When AgAu2InSb2 (space group P-4m2, No. 115) is calculated with TPSS (remark: doubtful: it includes the strain energy of another functional's geometry), the heat of formation is 0.00 eV per atom.

We ran hybrid DFT (HSE06) on Rb2MgSiO4 (space group I-42m) and found that its calculated band-gap energy is 5.38 eV.

We ran DFT (LDA) on TaNi (space group P4/nmm, No. 129) and found that its volume per atom is 13.8 Å3/atom.

We ran DFT (PBEsol) on Cs2HgGeSe4 (space group I-42m, No. 121) and found that its bulk modulus is 21 GPa.

When Pd2Si (palladium silicide) (space group P4/nmm, No. 129) is calculated with MN12-SX, the density of electronic states g(E) within roughly 0.2 eV on either side of the Fermi level is 0.102 states/eV per atom.

We ran hybrid DFT (HSE06) on ZrMnCoGe (space group F-43m, No. 216) (+1.5% (001) biaxial strain) (remark: without LO-TO splitting) and found that its top zone-centre optical mode is 278 1/cm.

We ran DFT (PBEsol) on Pb2Sn2S3Te (space group Pmmm, No. 47) and found that its highest zone-center phonon frequency of the computed cell is 221.2 1/cm.

We ran DFT (r2SCAN) on Zn3HgS4 (space group Cmmm) and found that its lowest optical phonon frequency at Γ (imaginary shown as negative) is -131.5 1/cm.